We ran r2SCAN+rVV10 on a C atom (bonded to O and Ru; one of 2 alike) of intact adsorbed RuCpEt(CO)2 on hydroxylated monoclinic HfO2(-111) surface (2.3 terminal OH/nm², 2.3 bridging OH/nm²) (surface coverage 0.76 nm⁻²) and found that its interatomic distance between bonded C and O atoms is 1.15 Å, its interatomic distance between bonded C and Ru atoms is 1.86 Å and its height above the topmost non-hydrogen atom of the adsorbate-free surface is 3.4 Å.